rVV10 run on triclinic NbS2IBr (P-1, No. 2), in the NbSe2IBr lattice finished: wavenumber of the lowest-lying optical phonon at the Brillouin zone centre (negative if imaginary) = 54.91 cm^-1
PET-MAD-S 1.6 (machine-learned potential) run on monoclinic YNbSe4 (C2/c, No. 15), (010)-plane biaxial strain: +2% finished: wavenumber of the lowest-lying optical phonon at the Brillouin zone centre (negative if imaginary) = 63.13 cm^-1
r2SCAN run on L12 Au3Cu, (110)-plane biaxial strain: +2% finished: wavenumber of the lowest-lying optical phonon at the Brillouin zone centre (negative if imaginary) = 67.80 cm^-1
LDA run on rhombohedral GeBi2Se4 (R-3m, No. 166), at 1.5 GPa finished: wavenumber of the lowest-lying optical phonon at the Brillouin zone centre (negative if imaginary) = 39.31 cm^-1